Computed values

## CH₃C(CH₂)NH₂ adsorbed on the Al/Cu-terminated (001) surface of η2-CuAl, indexed with b < c < a
rev-vdW-DF2 results
shortest bond from adsorbate C to surface Al: 2.04 Å
shortest bond from adsorbate N to surface Al: 2.04 Å
longest C-C bond length within the adsorbate: 1.54 Å
C-N bond length within the adsorbate: 1.54 Å

## surface-bound CH₃N(CH₃)CH₂CHNCH on aluminum-terminated NiAl(100)
rev-vdW-DF2 results
shortest bond from adsorbate C to surface Al: 2.01 Å
shortest bond from adsorbate N to surface Al: 1.92 Å
longest C-N bond length within the adsorbate: 1.51 Å
C-C bond length within the adsorbate: 1.52 Å

## Al-terminated Al₃Ti(110) with 10.7 C per nm² preadsorbed plus a further adsorbed C atom, A = 1.4 nm²
rev-vdW-DF2 results
remark: the surface itself rearranges; the layer has a lower arrangement that the search missed; may include a further rebuilding of the surface
shortest bond from adsorbate C to surface Al: 2.02 Å
shortest bond from adsorbate C to surface Ti: 2.06 Å

## surface-bound CHCHC on aluminum-terminated Ni₂Al₃(101̄1)
rev-vdW-DF2 results
shortest bond from adsorbate C to surface Al: 1.96 Å
longest C-C bond length within the adsorbate: 1.49 Å
longest C-H bond length within the adsorbate: 1.10 Å

## CH adsorbed on Al-terminated γ-TiAl(110) precovered with 15.3 Al per nm², 1.37 nm² cell
rev-vdW-DF2 results
shortest bond from adsorbate C to surface Al: 1.96 Å
C-H bond length within the adsorbate: 1.10 Å